Task: estimate the PET-MAD-S 1.6 (machine-learned potential) result for Al3BAsP3 [Cm].
Answer: longitudinal speed of sound in a polycrystal 7.663 km/s, transverse speed of sound in a polycrystal 4.546 km/s and elastic Debye temperature 564.2 K

Experimentally, PbSe (Fm-3m) has a longitudinal speed of sound of 3200 m/s, or 3.2 km/s (300 K, ultrasonic pulse-echo), a transverse speed of sound of 1750 m/s (300 K, ultrasonic pulse-echo) and a Debye temperature of 138 K (200 K, calorimetric).
Q: What does HISS give for rock-salt PbSe?
A: The longitudinal speed of sound in a polycrystal is 3.445 km/s, the transverse speed of sound in a polycrystal is 1.981 km/s and the elastic Debye temperature is 212.9 K.

Q: What does DFT-PBEsol give for Cu4Y4O4Se3S [I4mm, tetragonal]?
A: The longitudinal speed of sound in a polycrystal is 4.885 km/s, the transverse speed of sound in a polycrystal is 2.581 km/s and the elastic Debye temperature is 344.1 K.

Q: What does DFT-PBEsol give for Al2GaPSb2 [Imm2, orthorhombic]?
A: The longitudinal speed of sound in a polycrystal is 4.989 km/s, the transverse speed of sound in a polycrystal is 2.820 km/s and the elastic Debye temperature is 316.1 K.

Task: estimate the DFT-PBEsol result for Cu3Sc3SeS5 [P31m, trigonal].
Answer: longitudinal speed of sound in a polycrystal 5.764 km/s, transverse speed of sound in a polycrystal 2.960 km/s and elastic Debye temperature 376.6 K

Task: estimate the DFT-PBEsol result for Li2Na2Cs4Te3Se [Fmm2, orthorhombic].
Answer: longitudinal speed of sound in a polycrystal 2.636 km/s, transverse speed of sound in a polycrystal 1.436 km/s and elastic Debye temperature 145.4 K

Task: estimate the PET-OMat-S (machine-learned potential) result for ZnNiHfMg [F-43m, cubic].
Answer: longitudinal speed of sound in a polycrystal 4.428 km/s, transverse speed of sound in a polycrystal 2.333 km/s and elastic Debye temperature 308.1 K

Task: estimate the PET-OMat-S (machine-learned potential) result for V4CuTe8 [F-43m].
Answer: longitudinal speed of sound in a polycrystal 3.513 km/s, transverse speed of sound in a polycrystal 2.046 km/s and elastic Debye temperature 230.2 K

Q: What does MACE-MPA-0 (machine-learned potential) give for OsLaRb2O6 [Fm-3m, cubic]?
A: The longitudinal speed of sound in a polycrystal is 5.160 km/s, the transverse speed of sound in a polycrystal is 2.746 km/s and the elastic Debye temperature is 361.7 K.

Q: What does DFT-PBEsol give for HfZr5GaBi2 [Amm2]?
A: The longitudinal speed of sound in a polycrystal is 4.466 km/s, the transverse speed of sound in a polycrystal is 2.435 km/s and the elastic Debye temperature is 288.6 K.

Task: estimate the DFT-PBEsol result for Hf2TeSe7 [Pm, monoclinic].
Answer: longitudinal speed of sound in a polycrystal 3.336 km/s, transverse speed of sound in a polycrystal 2.134 km/s and elastic Debye temperature 240.4 K

Task: estimate the DFT-PBEsol result for Ga2InRh2La3 [Amm2, orthorhombic].
Answer: longitudinal speed of sound in a polycrystal 3.557 km/s, transverse speed of sound in a polycrystal 1.609 km/s and elastic Debye temperature 189.1 K

Q: What does DFT (r2SCAN) give for AlCoMnTa [F-43m, cubic]?
A: The longitudinal speed of sound in a polycrystal is 6.368 km/s, the transverse speed of sound in a polycrystal is 3.740 km/s and the elastic Debye temperature is 527.3 K.

Task: estimate the DFT-PBEsol result for InCdLiTeSe2 [P1, triclinic].
Answer: longitudinal speed of sound in a polycrystal 3.169 km/s, transverse speed of sound in a polycrystal 1.600 km/s and elastic Debye temperature 175.0 K

Task: estimate the hybrid DFT (HSE06) result for Mo2NbTa4 [Cmmm, orthorhombic].
Answer: longitudinal speed of sound in a polycrystal 4.565 km/s, transverse speed of sound in a polycrystal 1.901 km/s and elastic Debye temperature 245.7 K

Task: estimate the DFT (r2SCAN) result for Pt3Co2La [Cmmm, orthorhombic].
Answer: longitudinal speed of sound in a polycrystal 4.248 km/s, transverse speed of sound in a polycrystal 2.123 km/s and elastic Debye temperature 273.6 K